distorted, bare (100) slab of cubic TaN, surface Ta atom (bonded to 4 N, and to Cl of the adsorbate; 0.7 Å below the adsorbate-free surface's top heavy atom) beside reacted SiCl2 (split into ClSi (on N and Ta) and Cl (on Ta)), adsorbed at a surface density of 0.65 × 10¹⁴ per cm²; r2SCAN ΔSCF on r2SCAN+rVV10 geometries (remark: its lab check passed, but had no case like this; the thin slab distorts; the surface is metastable, as it has a lower form; includes a rearrangement of the slab; the slab is probably too thin, so it may be 0.4 eV off; other products may be lower); Ta 4f7/2 CLS relative to the substrate component -0.60 eV; Ta 4f7/2 XPS shift due to initial-state effects, measured from the substrate's own peak -0.89 eV; final-state term of ΔE$_B$(Ta 4f7/2) relative to the substrate peak 0.29 eV